optB88-vdW//rev-vdW-DF2 gives the reaction Ti(CH3)2Cp2* → Ti(CH3)2(Cp)* + (Cp)* on Si-terminated C54-TiSi2(111) precovered with 2.8 (Cp) per nm² (1.82 nm² cell) (remark: the same calculation in rev-vdW-DF2 missed its lab check on clean surfaces' barriers) an E_a from the adsorbed reactant of 2.15 eV, an energy of the activated complex relative to the reactant in the gas phase of 1.19 eV and a change in transition-state energy from the clean surface, with both energies relative to the gas of 0.86 eV. r²SCAN predicts that hafnium substituting for gallium near the interface of amorphous HfO₂ on amorphous InGa₃Zn₂O₈ (1.3 Å into the amorphous InGa3Zn2O8 from interface 1, at a site bonded to 5 O, Fermi level at the VBM of amorphous InGa3Zn2O8, against hcp Hf and α-Ga) (remark: one site in one model; includes a wider rearrangement of the stack; not converged with the cell's size; not checked against measurements) has an E^f (q = +1) of -6.97 eV. PBEsol ΔSCF on r2SCAN+rVV10 geometries gives a Cl atom (in Cl5Ga2; bonded to Ga; accepting an H bond from O; Cl-Ga 2.20 Å; one of 2 alike) of the adsorbed product of the step O-H* + Ga2Cl6 → O-Ga2Cl5* + HCl on hydroxyl-covered (0001) face of alpha-Al₂O₃ bearing 15.3 bridged OH groups per square nanometre (coverage 0.73 per nm²) (remark: its lab check passed, but had no case like this; the product may have lower forms) a Cl 2p3/2 binding energy (referenced to the vacuum level of the adsorbate-free surface, calibrated to one measured line) of 202.39 eV. binary-encounter-Bethe (BEB) theory on Hartree-Fock orbitals with an ωB97M-V threshold predicts that gaseous Cr(CO)5 (name: pentacarbonylchromium) (remark: not checked against measurements; its ionization threshold is unsure) has a σ_ion (total, electron impact, 8 eV) of 0.0119 Å², a σ_ion (total, electron impact, 10 eV) of 0.502 Å², a σ_ion (total, electron impact, 12 eV) of 1.07 Å², a σ_ion (total, electron impact, 15 eV) of 1.79 Å² and a σ_ion (total, electron impact, 20 eV) of 3.76 Å². DD-PBE0 on HSE06 geometries gives the hydrogen-lanthanum pair (Hᵢ–La_{Hf}) in HfSiO₄ (hafnium(IV) silicate) (I4₁/amd) (charge -1, spin 1/2, about C1 symmetry) (remark: this charge is never the stable one) a net unpaired spin on all hydrogen atoms combined of 0.60 electrons, a net unpaired spin on all hafnium atoms combined of 0.02 electrons, a net unpaired spin on all lanthanum atoms combined of 0.00 electrons, a net unpaired spin on all oxygen atoms combined of 0.38 electrons and a net unpaired spin on all silicon atoms combined of 0.00 electrons. PBEsol gives Ag at the Ru(0001)/Si-terminated 3C-SiC(111) coincidence interface (one solute atom per 0.76 nm², matched at 4:3 surface cells, rotated by 30°, SiC strained by 1.4% and 1.4%) (remark: the same calculation in r2SCAN missed its lab check; an idealized interface, with no sites tried inside the SiC; includes a transfer of charge that parted faces wouldn't have) a solute-induced change in the work of separation per solute atom in the Rice-Wang model, solute on the SiC side after fracture (negative = embrittling) of -0.95 eV. r2SCAN+rVV10 gives an O atom (in C5H7O2; bonded to C, and to Zr of the surface; accepting an H bond from O) of reacted acetylacetone (enol) (split into C5H7O2 (on Zr) and H (on O)) on bare m-ZrO₂(001) surface (coverage 0.93 per nm²) (remark: the surface is metastable, as it has a lower form; other products may be lower) an O–C bond length of 1.29 Å, a r(O_ads–Zr_surf) of 2.17 Å, a H-bond distance as acceptor, measured to the H on the donor O of 1.79 Å and a vertical distance above the highest heavy atom of the adsorbate-free surface of 0.9 Å. harmonic transition-state theory on RPBE//rev-vdW-DF2 gives MoOCl₄* → MoOCl₃* + Cl* on Mo(321) precovered with 7.2 CH₃/nm² (1.11 nm² cell) (remark: the saddle has no imaginary mode on a rigid slab; the layer rearranges into a higher form than its reference, and a lower one may exist; the search may have missed a lower arrangement of the layer; any barrier to entering the layer is left out; may be too fast, as any rise to the separated fragments isn't counted) a log₁₀ of the reaction probability per gas-surface collision at 300 °C, without blocking by the layer of -11.3. PBEsol on r2SCAN+rVV10 geometries gives a free-standing (100) film of 7 cation layers cut from rock salt (Fm-3m) MgO (3×3 cell, bare, doped with 1 Sr for Mg per 79 Å² cell, dopants in the second cation layer) (remark: the same calculation in r2SCAN+rVV10 missed its lab check) a dopant segregation energy referenced to the mid-film site, negative when segregation is favored of -0.112 eV per Sr. optB88-vdW//rev-vdW-DF2 gives CH₃/NiAl(100) adlayer system with Al termination (1.0 nm² cell) (remark: not checked against measurements; a forced packing, past saturation) a mean adsorption energy per adsorbate at 12.1 per nm² (negative values mean binding) of -1.84 eV. r2SCAN+rVV10 gives polar orthorhombic Hf₀.₅Zr₀.₅O₂ with Sn substituting for 6.25% of the cations ((111) film at 0% biaxial strain, one quasi-random Hf15Zr15Sn2O64 cell) a mean interatomic distance from Sn to its bonded neighbors of 2.114 Å. ωB97M-V//ωB97X-D3(BJ) gives the gas-phase ion-pair formation e⁻ + Pt(CO)₂(thf) → Pt(CO)₂⁻ + THF⁺ + e⁻ (thf: tetrahydrofuran) (remark: not checked against measurements) a thermochemical onset at 0 K of 8.68 eV. G0W0@ωB97X-D3(BJ)//ωB97X-D3(BJ) gives gaseous GeI4 (name: germanium tetraiodide) (remark: not checked against measurements) a binding energy of occupied level 6 counted down from the HOMO, degenerate levels counted once of 21.4 eV and a binding energy of occupied level 7 counted down from the HOMO, degenerate levels counted once of 22.8 eV. RPBE ΔSCF on r2SCAN+rVV10 geometries predicts that an O atom (bonded to S, and to Ru of the surface) of intact adsorbed SO2 on Ru(0001), with a full layer of H in fcc hollows (coverage 0.99 per nm²) (remark: not checked against measurements; a bond of the surface opens) has a ΔBE(O 1s) vs. O bonded to S in SO₂(g) (adsorbate-free surface work function Φ added) of -4.66 eV. DD-PBE0 gives H_i defect in amorphous In-Mg oxide, cation ratio In:Mg = 5:1 (remark: a learned potential made the glass; not checked against measurements; leaves out levels buried in the valence band; some of its traps are shallow in r2SCAN, and may ionise in a larger cell) a SD of the filled KS defect eigenvalue over sites, q = -1, OH plus trapped electron pair of 0.42 eV. r2SCAN ΔSCF on HSE06 geometries predicts that an O atom (bonded to 1 Hf at 2.01 Å and 2 Zr at 2.18 to 2.20 Å; 2.7 Å from the defect's centre; 1.9 Å into the amorphous Hf0.5Zr0.5O2 from the SiO2/Hf0.5Zr0.5O2 interface nearest the channel's lower face) at an O vacancy (charge 0; 2.8 Å into the amorphous Hf0.5Zr0.5O2 from the SiO2/Hf0.5Zr0.5O2 interface nearest the channel's lower face) in a stack of Hf0.5Zr0.5O2/SiO2 on Si(001) (remark: atoms' shifts narrowly missed their lab check; one small model of the interface; a final state kept from drawing electrons into an empty level) has a XPS binding-energy shift of O 1s from the same atom's defect-free value of -0.05 eV. r2SCAN with half a core hole gives an O atom (neighbours Ga at 1.82 Å (which has 4 O), Zn at 1.93 Å (3 O), In at 2.11 Å (6 O)) in amorphous indium gallium zinc oxide with an atomic ratio of In:Ga:Zn = 1:4:1 (defect-free, quenched sample 4, 1 eV broadening, energy scale calibrated to ZnO's measured peak) (remark: not checked against measurements; a learned potential made the glass) an O K-edge XAS peak cross-section (1st of 3 peaks) of 1.17 Mb, an O K-edge XAS peak cross-section (peak 2 of 3) of 0.98 Mb and a photoabsorption cross-section σ at the 3rd of 3 O K-edge peaks of 0.55 Mb. RPBE//rev-vdW-DF2 gives H₂O on the Rh(211) surface at a hexafluoroacetylacetonate precoverage of 1.7 nm⁻² (1.78 nm² cell, hfac: hexafluoroacetylacetonate) (remark: the same calculation in rev-vdW-DF2 missed its lab check on clean surfaces; the layer rearranges into a lower form than its reference; the search may have missed a lower arrangement of the layer; the clean surface's cell may differ in width) a shift in adsorption energy vs. the clean surface (positive if weaker) of -0.29 eV. a collision-limit estimate on CCSD(T)//PBE0-D3(BJ) gives the gas-phase reaction WMeF5 → WF5 + Me (remark: not checked against measurements) a log10 of the upper limit to the high-pressure-limit rate constant (s⁻¹) at 200 °C of -2.8 and a log10 of the upper limit to the high-pressure-limit rate constant (s⁻¹) at 300 °C of 0.9. LDA predicts that an α-In2Se3-type monolayer of AlInSeTe2 (Te-Al-Se-In-Te from the bottom) (the polar form is the one with its fourfold metal below, in the reversed form with its fourfold metal above, on the polar form's lattice) (remark: not checked against measurements; the gap closes away from the polar form, so it's sensitive to the k-mesh) has a relative energy (polar phase set to zero) of 116.20 meV per 5-atom cell. PBEsol on HSE06 geometries gives substitutional rhenium on the gallium site (ReGa) in InGaZnO₄ (indium gallium zinc oxide) (P2/m) (Ga and Zn ordered in rows, charge +2, spin 1, about Cs symmetry, nucleus: Zn with 4 O at 1.93 to 2.07 Å, 3.29 Å from the atom with the most spin, mean of 2 alike) an eQV_zz/h (⁶⁷Zn) of 14.4 MHz and an integrated spin magnetization in the atom's Voronoi volume of 0.008 electrons. ωB97M-V/SMD//B3LYP-D4 gives the aqueous cleavage of the Si-O bond of SiF-O at a corner of the cube Si8O12, whose other corners bear H (a cluster model of SiO2) by HF (3 further explicit waters, etchant at 1 mol/L, associative path) (remark: this method missed its lab check) a Gibbs free energy of the reactant complex relative to the separated reactants at 25 °C of 30.3 kJ/mol, a free energy of TS1 with respect to the isolated reactants at 25 °C (Si–F formation with 2 H transfers) of 64.3 kJ/mol, a Gibbs energy change from the separated reactants to the first intermediate (adduct) at 25 °C of 41.8 kJ/mol, a ΔG(separated reactants → TS2) at 25 °C (H transfer) of 51.9 kJ/mol, a G(INT2, adduct) − G(separated reactants) at 25 °C of 51.4 kJ/mol and a ΔG(TS3, Si–O cleavage) vs. separated reactants at 25 °C of 53.0 kJ/mol. PBEsol on r2SCAN geometries gives atomic Ti incorporated interstitially in silicon-rich a-SiN:H ([H] = 13 at.%) (charge +1, mean over cells) (remark: not checked against measurements; the glass is a bond-switching model) an overall barrier to travel 10 Å from the most stable position of 2.91 eV. r2SCAN+rVV10 predicts that a bilayer of GaSe-type Ga2SSe (Se-Ga-Ga-S from the bottom) on GaS in AbbA CaaC stacking (sites lettered from the bottom, anions in capitals, strained to a common lattice) (remark: not checked against measurements) has an energy of the top of the valence band measured from the vacuum level on the upper side, at 0.17 of the distance from Γ to K of -6.216 eV, a share of the VBM partial charge density in layer 1 from the bottom of 39 %, a share of the VBM partial charge density in layer 2 from the bottom of 61 %, an E_CBM(M) − E_vac (top side) of -4.011 eV, a proportion of the conduction-band-edge state localised in layer 1 from the bottom of 86 % and a proportion of the conduction-band-edge state localised in layer 2 from the bottom of 14 %. HSE06 on r2SCAN geometries gives In_i in amorphous LaAlO₃ (charge +1, Fermi level at mid-gap, mean over cells' lowest sites) (remark: not checked against measurements; a learned potential made the glass) an incorporation energy relative to an isolated In atom of -1.06 eV. r²SCAN gives an O atom (bonded to 2 In and 1 Ga; to 3 In and 1 Ga without the defect; 3.93 Å from the defect) at an O vacancy holding one H (charge -1; as H on metal; the missing O was bonded to 2 In, 1 Ga and 1 Zn; nearest metals In at 2.0 Å, In at 2.2 Å, Zn at 2.5 Å, Ga at 3.0 Å and Zn at 3.1 Å) in amorphous indium gallium zinc oxide with an atomic ratio of In:Ga:Zn = 2:1:3 (remark: not checked against measurements; a learned potential made the glass; metals trap two of the electrons, and in HSE06 such forms are almost never as stable as charge +1; without the cell's charged background, about 0.2 eV higher per unit of positive charge; with the core hole its sign may differ) an O 1s binding energy shift without final-state effects, relative to the O average in the defect-free film of -0.18 eV and a change in the atom's initial-state O 1s binding energy on introducing the defect of -0.05 eV. PBEsol on HSE06 geometries gives an O vacancy (charge +2; 3.1 Å into the amorphous Al2O3 from the interface; nearest its centre are O at 1.2 Å, Al at 1.7 Å and Al at 1.9 Å) in a stack of amorphous HfO2 on amorphous Al2O3 (remark: atoms' shifts narrowly missed their lab check; one small model of the interface; atoms move off their sites; the defect has rebonded away from its first site) a defect-induced initial-state ΔE_B(O 1s) for one atom at a distance of 1.2 Å from the defect center of 1.26 eV, a defect-induced initial-state ΔE_B(Al 2p) for one atom at a distance of 1.7 Å from the defect center of 1.20 eV, a defect-induced initial-state ΔE_B(Al 2p) for one atom at a distance of 1.9 Å from the defect center of 0.54 eV, a defect-induced O 1s core-level binding energy shift (initial-state approximation, mean of 2 atoms at 2.4 Å from the defect centre) of 1.06 eV, a defect-induced initial-state ΔE_B(O 1s) for one atom at a distance of 2.5 Å from the defect center of 0.70 eV and a defect-induced initial-state ΔE_B(Al 2p) for one atom at a distance of 2.6 Å from the defect center of 1.20 eV. optB88-vdW//rev-vdW-DF2 predicts that H atom transfer from adsorbed AlH₂Cl to the Al-terminated Ni₂Al₃(101̄1) surface, leaving AlHCl* (remark: the same calculation in rev-vdW-DF2 missed its lab check) has an E_a from the adsorbed reactant of 0.51 eV and an energy of the activated complex relative to the reactant in the gas phase of -1.85 eV. r2SCAN + Boltzmann transport gives CoYGe₂ (Cmcm) (remark: this method missed its lab check) an EMFP at 295 K, ∥ a (ρλ product / phonon-limited resistivity) of 6.66 nm, a phonon-limited electron mean free path at 295 K along the b axis, calculated as ρλ divided by the phonon-limited resistivity of 6.10 nm, an electron mean free path in the c direction at 295 K, as the ρλ product over the electron-phonon resistivity of 6.68 nm, a current-weighted electron mean free path along the a axis at 295 K of 7.04 nm, a current-weighted average electronic mean free path in the b direction at 295 K of 6.47 nm and an electron mean free path along [001], weighted by contribution to the current, at 295 K of 6.85 nm. LDA on r2SCAN+rVV10 geometries gives a free-standing (100) film of 6 cation layers cut from polar orthorhombic (Pca21) ZrO2 (polar axis c, 1×2 cell, bare, doped with 1 Ba for Zr and 1 O vacancy per 51 Å² cell, dopants in the second cation layer) (remark: the same calculation in r2SCAN+rVV10 missed its lab check; includes a lasting rearrangement of the host) a Ba segregation energy, middle-of-film reference, negative if energetically favored of -0.855 eV per Ba. r2SCAN on r2SCAN+rVV10 geometries gives a Si atom (in I2Si; bonded to 2 I, and to 2 O of the surface) of the adsorbed product of the step O-H* + O-SiI3* → (O)2SiI2* + HI (earlier: SiI4 binds at O-H and loses I as HI) on amorphous SiO2 with 4.1 OH per nm² (coverage 0.69 per nm²) (remark: one small patch, and a learned potential made the glass; the surface is metastable, as it has a lower form; the product may have lower forms) a Si Bader charge (ground state) of 2.70 e, a Si Bader charge (core-hole state, incl. hole charge) of 1.86 e and an adsorbate Bader electron gain in the core-hole state (overstates charge transfer) of 0.39. r2SCAN + transition-state theory with a kT/h prefactor gives a non-defective O atom near the interface of amorphous SiO₂ on β-Ga₂O₃(2̄01) (0.4 Å into the amorphous SiO2 from interface 1, total charge +1, reaction: O-H → H on another O, sought towards the channel's middle) (remark: one path at one site in one model; not checked against measurements) a log10 of the ZPE-corrected reverse rate constant in s⁻¹ at 125 °C of 9.2 and a log10 of the ZPE-corrected reverse rate constant in s⁻¹ at 400 °C of 11.0.